Simulation summary

vdW-DF2 run on In8Al2P8BiSb (space group Pm), -2% isotropic strain within the (010) plane finished: computed lowest direct band-gap energy E_dir = 0.179 eV
r2SCAN run on Ag4PbBi (space group F-43m) finished: bulk modulus B = 74 GPa
PBEsol run on TiCo3 (space group Fm-3m) finished: formation enthalpy = -0.13 eV atom⁻¹
MACE-MPA-0 (machine-learned potential) run on Fe5Sn7 (space group I4mm) (remark: without LO-TO splitting) finished: highest optical phonon frequency at Γ = 214 cm⁻¹
HLE17 run on TiVSn2S8 (space group P-3m1) finished: total magnetic moment per atom = 0.08 Bohr magnetons per atom
PBEsol run on rhombohedral β-CuCNS finished: optical absorption threshold at 10 per micron = 3.212 eV, reflectivity at 589 nm = 20.19 %, refractive index n (λ = 589 nm) = 2.632, imaginary part of the refractive index at 589 nm = 0.000, refractive index n (λ = 193 nm) = 1.894, imaginary part of the refractive index at 193 nm = 0.626
SevenNet-0 (machine-learned potential) run on Cd4ZnS4Se (space group R3m) finished: formation enthalpy = -0.66 eV atom⁻¹
PBEsol run on LaCoIr (space group Imma) (remark: without LO-TO splitting) finished: highest optical phonon frequency at Γ = 217 cm⁻¹